DFT results

1. amorphous oxide of Ga and Zn in the atomic ratio 5:1, Ga atom (bonded to 4 O at 1.78 to 1.92 Å), pristine, quenched model 3: HSE06 on r2SCAN geometries (remark: such values missed their lab check; a learned potential made the glass) ⁷¹Ga quadrupole coupling constant (C_Q) 27.4 MHz
2. amorphous Ga2O3, Ga atom (bonded to 5 O; 3.93 Å from the defect) at interstitial H (charge -1; as a hydroxyl; nearest metals Ga at 2.5 Å, Ga at 2.5 Å, Ga at 2.7 Å, Ga at 3.2 Å and Ga at 3.2 Å): LAK on r2SCAN geometries (remark: such values missed their lab check; a learned potential made the glass; metals trap two of the electrons) ⁷¹Ga quadrupole coupling constant (C_Q) 9.8 MHz
3. amorphous oxide of Ga and Zn in the atomic ratio 2:1, Ga atom (bonded to 4 O; 3.49 Å from the defect) at interstitial H (charge -1; as H on metal; nearest metals Ga at 1.6 Å, Ga at 2.0 Å, Ga at 2.5 Å, Ga at 3.1 Å and Zn at 3.4 Å): r2SCAN (remark: such values missed their lab check; a learned potential made the glass; usually not the lowest form at this charge; the sign means little, as η is near 1) ⁷¹Ga quadrupole coupling constant (C_Q) 15.8 MHz, asymmetry parameter η of the electric field gradient tensor 0.98
4. amorphous oxide of In and Ga in the atomic ratio 1:5, Ga atom (bonded to 4 O at 1.84 to 1.87 Å), pristine, quenched model 6: r2SCAN (remark: such values missed their lab check; a learned potential made the glass) ⁷¹Ga quadrupole coupling constant (C_Q) -17.1 MHz, asymmetry parameter η of the electric field gradient tensor 0.82